| Compound | Symmetry | System | Functional | Remark | Result |
|---|---|---|---|---|---|
| InAs (F-43m) at 6.25% Bi occupancy of the As site (1.1×10²¹ Bi atoms per cm³) | - | periodically repeated neutral impurity, at the pure host's r2SCAN+rVV10 lattice constants, SOC not included | TASK on r2SCAN geometries | not checked against measurements | mean energy of the Bi p level in the valence band (above the valence band edge) -0.94 eV; bottom of the Bi p level in the valence band (above the valence band edge) -1.18 eV; top of the Bi p level in the valence band (above the valence band edge) -0.80 eV; filling of the Bi p level in the valence band 100 %; share on Bi of the Bi p level in the valence band 28 % |
| hydroxyl-terminated α-Al2O3(0001) at a bridging OH coverage of 15.3 nm⁻² | - | Ta atom (in Cl4Ta; bonded to 4 Cl, and to 3 O of the surface) of the adsorbed product of the step O-H* + TaCl5 → O-TaCl4* + HCl, adsorbed at an areal density of 0.73/nm² | r2SCAN on r2SCAN+rVV10 geometries | the product may have lower forms | Bader charge of Ta (ground state) 2.69 e; Bader charge of Ta (with the core hole, counting its charge) 2.42 e; adsorbate's gain of Bader electrons with the core hole (which overstates the charge transfer) 0.49 |
| bare RuAl(110) | - | O atom (bonded to C) of intact adsorbed CO, coverage 1.00 per nm² | r2SCAN on r2SCAN+rVV10 geometries | - | Bader charge of O (ground state) -1.16 e; Bader charge of O (with the core hole, counting its charge) -0.73 e; adsorbate's gain of Bader electrons with the core hole (which overstates the charge transfer) 0.90 |
| bare Mo(110) versus amorphous SiO2 with 4.1 OH per nm² | - | initial uptake of MoCl5 after the inhibitor butanal (100 Pa; a layer with a one-molecule gap in each cell wherever it stays), precursor at 10 Pa | transition-state theory on r2SCAN+rVV10 (no better than guessing on published processes) | this method missed its lab check on sticking probabilities; first steps on ideal surfaces, not a film's selectivity; one patch of a glass that a learned potential made; the limits are for a further step that takes 1 s or no time; the slab has a lower form; this approach missed its lab check on selectivity; uptake on Mo(110) is rough; uptake on SiO2 may be too low | lower limit of log10 of the uptake rate on Mo(110) over that on SiO2 (550 °C) 0.8; upper limit of log10 of the uptake rate on Mo(110) over that on SiO2 (550 °C) 2.2 |
| MoO2Cl2 on the bare nickel (111) surface | - | 1.20 intact molecules per nm² | rev-vdW-DF2 | at best metastable, as a reacted form is lower in r2SCAN+rVV10 | shortest bond from adsorbate Mo to surface Ni 2.40 Å |
| the reaction SiCl3CH3* → SiCl2CH3* + Cl* on Si-terminated TaSi2(10-12) | - | - | r2SCAN+rVV10//rev-vdW-DF2 | the same calculation in rev-vdW-DF2 missed its lab check | activation barrier from the adsorbed reactant 0.66 eV; energy of the transition state relative to the gas-phase reactant 0.22 eV |
| clean (0001) surface of ruthenium | - | reaction [C6H6N]* + Ru(C6H6)(chd) → [C6H6N]Ru(C6H6)* + chd (Ru(C6H6)(chd) = (benzene)(1,3-cyclohexadiene)ruthenium) at a full inhibitor layer of aniline (bound by aniline → C6H6N* + ½ H2; 1.9 per nm²), in-plane cell area 1.57 nm², pressure of the gas 10 Pa | transition-state theory on r2SCAN+rVV10 | not checked against measurements; from a constrained structure, not a true saddle; the true top may be higher; with estimated vibrations | log10 of the prefactor of the reaction from the adsorbed state in s⁻¹ (250 °C) 12.9; log10 of the rate constant of the reaction from the adsorbed state in s⁻¹ (250 °C) -0.7 |
| Al3Sc | No. 221 | vacancy-mediated Nb diffusion, Al-substitutional, in a pair with V_Al, rich limits at Δμ_i = 0 or zero vacancy formation energy, whichever is reached first, without other compounds | PBEsol on r2SCAN geometries | the same calculation in r2SCAN missed its lab check; sensitive to the numerical settings; diffusion in real samples may be far faster | activation energy of diffusion with equilibrium vacancies (Al-rich) 2.75 eV; activation energy of diffusion with equilibrium vacancies (Sc-rich) 2.12 eV |
| Rh_1 on monolayer MoS2 | - | without surface reaction | PBEsol | the same calculation in r2SCAN+rVV10 missed its lab check | binding energy against the free atom (positive if bound) 3.85 eV |
| wurtzite ZnO | P63mc | Cu on Zn's site next to F on O's site, charge +1, spin 1/2, about Cs symmetry, nucleus: F with 3 Zn at 2.10 to 2.12 Å, part of the defect, 2.48 Å from the atom with the most spin | PBEsol on HSE06 geometries | in a test radical the isotropic part was over 25% off the all-electron value | isotropic ¹⁹F hyperfine coupling a -17.0 MHz; axial ¹⁹F hyperfine coupling b (A∥ = a + 2b) 2.76 MHz |
| Al | No. 225 | cleavage along a (111) plane doped with Si at Al sites, 3.63 Si atoms/nm² (1 per 4 primitive surface cells), charge-neutral supercell, cleaved between atomic layers 2.30 Å apart, Si on the relaxed cleavage surface | r2SCAN | - | work function (of the face with Si) 4.1 eV |
| reaction Ir(MeCp)(chd)* → Ir(cyclo[C(CH2)CHCHCHCH])(chd)* + H* on Ir(111) precovered with 1.2 (MeCp) per nm² | - | 1.61 nm² cell, chd: 1,3-cyclohexadiene | harmonic transition-state theory on RPBE//rev-vdW-DF2 | may be too fast, as any rise to the separated fragments isn't counted; the reactant is unbound in this method, so this means little | log10 of the forward rate constant in s⁻¹ (200 °C) 1.7; log10 of the forward rate constant in s⁻¹ (300 °C) 3.6; log10 of the forward rate constant in s⁻¹ (400 °C) 4.9 |